Crystal & Symmetry & System & Functional & Remark & Result \\
\hline
LaNi$_2$In & Pmma, no. 51 & - & r2SCAN meta-GGA & - & rms displacement along one axis at 298 K (La) 0.099 Å; rms displacement along one axis at 298 K (Ni) 0.102 Å; rms displacement along one axis at 298 K (In) 0.097 Å \\
ScSbSe$_3$ & R3m, no. 160 & - & r2SCAN and r2SCAN+rVV10 & - & largest Pockels coefficient 18.8 pm/V; largest n3r 849 pm/V; largest n3r over the permittivity along the field 40.6 pm/V \\
BaSr$_4$O$_5$ & C2/m, no. 12 & holes in the valence band & r2SCAN + SOC & - & highest power factor over relaxation time (300 K) 17 ×10¹⁰ W/(m K² s); highest power factor over relaxation time (600 K) 23 ×10¹⁰ W/(m K² s); highest power factor over relaxation time (900 K) 23 ×10¹⁰ W/(m K² s) \\
Sr$_2$Ca$_2$As$_2$O & I4/mmm, no. 139 & conduction electrons & r2SCAN + SOC & - & Seebeck coefficient at 600 K (doping 1e+18 per cm³) -446 μV/K; Seebeck coefficient at 600 K (doping 1e+19 per cm³) -254 μV/K; Seebeck coefficient at 600 K (doping 1e+20 per cm³) -96 μV/K \\
indium arsenate (InAsO$_4$) & Pnma, no. 62 & - & r2SCAN meta-GGA & - & rms displacement along one axis at 298 K (In) 0.082 Å; rms displacement along one axis at 298 K (As) 0.071 Å; rms displacement along one axis at 298 K (O) 0.095 Å \\
lanthanum diphosphide (LaP$_2$) & Cc, no. 9 & - & r2SCAN meta-GGA & signs depend on the cell's orientation & piezoelectric strain coefficient (d11) 1.4 pC/N; piezoelectric strain coefficient (d12) -1.2 pC/N; piezoelectric strain coefficient (d13) -0.7 pC/N; piezoelectric strain coefficient (d15) -1.7 pC/N; piezoelectric strain coefficient (d24) 4.9 pC/N; piezoelectric strain coefficient (d26) 0.1 pC/N \\
CsSmO2 & P63/mmc & - & r2SCAN meta-GGA & - & rms displacement along one axis at 0 K (Cs) 0.041 Å; rms displacement along one axis at 0 K (Sm) 0.032 Å; rms displacement along one axis at 0 K (O) 0.060 Å \\
Ba$_3$Ta$_2$S$_8$ & P2/m, no. 10 & holes in the valence band & r2SCAN + SOC & The undoped crystal's own electrons and holes change the coefficient by 10 μV/K or more up to 10¹⁸ per cm³ at 900 K, and the second set's often at heavier doping and lower temperature too. Those values hang on the gap, and on giving electrons and holes the same relaxation time. r2SCAN usually makes a gap too narrow. HSE06 gives these bands a gap of 1.36 eV & highest power factor over relaxation time (300 K) 3.9 ×10¹⁰ W/(m K² s); highest power factor over relaxation time (600 K) 7.7 ×10¹⁰ W/(m K² s); highest power factor over relaxation time (900 K) 14 ×10¹⁰ W/(m K² s) \\
Nb$_2$Ru$_3$Ge$_2$ & R3m, no. 160 & - & HSE06 + SOC & - & undoped Seebeck coefficient (600 K) -224 μV/K; undoped Seebeck coefficient (900 K) -152 μV/K \\
SrBiSbO$_6$ & P$\bar{3}$1c, no. 163 & - & r2SCAN meta-GGA & - & electronic permittivity 3.67; ionic permittivity 6.15; refractive index 1.92; birefringence 0.264; reflectance below the gap 0.099; electronic polarisability 15.4 Å³ per formula unit \\
zinc tungstate (ZnWO$_4$) & C2/c, no. 15 & conduction electrons & r2SCAN + SOC & - & Seebeck coefficient at 900 K (doping 1e+18 per cm³) -800 μV/K; Seebeck coefficient at 900 K (doping 1e+19 per cm³) -601 μV/K; Seebeck coefficient at 900 K (doping 1e+20 per cm³) -403 μV/K; Seebeck coefficient at 900 K (doping 1e+21 per cm³) -206 μV/K \\
yttrium oxide (Y$_2$O$_3$) & R$\bar{3}$c, no. 167 & 600 K & r2SCAN meta-GGA & - & median free path (heat carriers) 38 nm; median speed (heat carriers) 3.4 km/s; median lifetime (heat carriers) 9.6 ps \\
Nb$_3$S$_5$ & P1, no. 1 & - & r2SCAN + SOC & The undoped crystal's own electrons and holes change the coefficient by 10 μV/K or more up to 10²⁰ per cm³ at 300 K, up to 10²⁰ at 600 K and up to 10²¹ at 900 K, and the second set's often at heavier doping and lower temperature too. Those values hang on the overlap, and on giving electrons and holes the same relaxation time. r2SCAN can close a real gap. HSE06 gives these bands no gap & undoped Seebeck coefficient (best conducting, 300 K) 18 μV/K; undoped Seebeck coefficient (best conducting, 600 K) 31 μV/K; undoped Seebeck coefficient (best conducting, 900 K) 67 μV/K; undoped Seebeck coefficient (second, 300 K) -43 μV/K; undoped Seebeck coefficient (second, 600 K) 1 μV/K; undoped Seebeck coefficient (second, 900 K) 34 μV/K \\
La3Gd5O12 & I212121 & at 300 K & r2SCAN meta-GGA & - & frequency below which heat is carried (50%) 43 cm-1; frequency below which heat is carried (90%) 99 cm-1 \\
Cu$_2$In$_2$TeS$_3$ & C2, no. 5 & - & r2SCAN meta-GGA & - & electronic permittivity 10.1; ionic permittivity 3.06; refractive index 3.18; birefringence 0.040; reflectance below the gap 0.272; electronic polarisability 33.4 Å³ per formula unit \\
LiMgAsO4 & Pnma & - & r2SCAN meta-GGA & - & energy above hull 3 meV/atom; cohesive energy 4.69 eV/atom; density 3.75 g/cm³ \\
ZnP & P$\bar{1}$, no. 2 & 300 K & r2SCAN meta-GGA & - & lattice thermal conductivity (a) 7.7 W/(m K); lattice thermal conductivity (b) 9.3 W/(m K); lattice thermal conductivity (c) 3.5 W/(m K) \\
CdZnCo2F8 & Cmmm & - & r2SCAN+U & - & isochoric specific heat at 298 K 0.580 J/(g K) \\
CuS2 & Pnnm & - & r2SCAN meta-GGA & - & resistivity at 300 K 21.0 μΩ cm \\
CaAsP & C2 & at 300 K & r2SCAN meta-GGA & - & median free path (heat carriers) 24 nm; median speed (heat carriers) 2.8 km/s; median lifetime (heat carriers) 7.6 ps \\
strontium peroxide (SrO$_2$) & C2/c, no. 15 & - & r2SCAN meta-GGA & - & static dielectric constant 9.2 \\
K$_3$SbTe$_3$ & P2$_1$3, no. 198 & - & r2SCAN+rVV10 and r2SCAN & - & strongest infrared line 165 cm-1; strongest infrared line's intensity 146 km/mol; total infrared intensity 607 km/mol; highest polar longitudinal frequency 177 cm-1 \\
Ni3PtO2(BO3)2 & C2/m & - & r2SCAN+U & - & rms displacement along one axis at 298 K (Ni) 0.065 Å; rms displacement along one axis at 298 K (Pt) 0.048 Å; rms displacement along one axis at 298 K (B) 0.066 Å; rms displacement along one axis at 298 K (O) 0.071 Å \\
Mg$_3$Si$_4$O$_{10}$(O$_2$) & Cc, no. 9 & - & r2SCAN+rVV10 and r2SCAN & - & strongest infrared line 929 cm-1; strongest infrared line's intensity 2002 km/mol; total infrared intensity 12102 km/mol; highest polar longitudinal frequency 1166 cm-1 \\
GdLu$_7$O$_{12}$ & I2$_1$2$_1$2$_1$, no. 24 & - & r2SCAN meta-GGA & without LO-TO splitting & highest zone-center phonon frequency 611 cm⁻¹ \\
Ti2GeN & P63/mmc & - & r2SCAN meta-GGA & - & phonon energy below which half of the resistivity at 77 K lies 14 meV \\
ScSe$_2$ & C2/m, no. 12 & holes in the valence band & HSE06 + SOC & - & Seebeck coefficient at 900 K (doping 1e+18 per cm³) 750 μV/K; Seebeck coefficient at 900 K (doping 1e+19 per cm³) 552 μV/K; Seebeck coefficient at 900 K (doping 1e+20 per cm³) 356 μV/K; Seebeck coefficient at 900 K (doping 1e+21 per cm³) 171 μV/K \\
Na2PdF4 & P21/c & - & r2SCAN meta-GGA & - & mean on site force constant (Na) 60 N/m; mean on site force constant (Pd) 383 N/m; mean on site force constant (F) 116 N/m \\
BaAg$_2$SiSeS$_3$ & P1, no. 1 & holes in the valence band & r2SCAN + SOC & - & Seebeck coefficient at 600 K (doping 1e+18 per cm³) 485 μV/K; Seebeck coefficient at 600 K (doping 1e+19 per cm³) 290 μV/K; Seebeck coefficient at 600 K (doping 1e+20 per cm³) 120 μV/K \\
Mg$_2$Mo$_3$O$_8$ & P6$_3$mc, no. 186 & - & r2SCAN+U & without LO-TO splitting & highest zone-center phonon frequency 853 cm⁻¹ \\
V$_2$O$_4$F & Cc, no. 9 & - & r2SCAN+U and HSE06 & - & electronic permittivity 3.77; refractive index 1.94; birefringence 0.191; reflectance below the gap 0.103; electronic polarisability 11.4 Å³ per formula unit; highest polar longitudinal frequency 1044 cm-1 \\
CaRh2O4 & Fd-3m & electrons & r2SCAN + SOC & - & Seebeck coefficient at 900 K (doping 1e+18 per cm³) -787 μV/K; Seebeck coefficient at 900 K (doping 1e+19 per cm³) -590 μV/K; Seebeck coefficient at 900 K (doping 1e+20 per cm³) -393 μV/K; Seebeck coefficient at 900 K (doping 1e+21 per cm³) -199 μV/K \\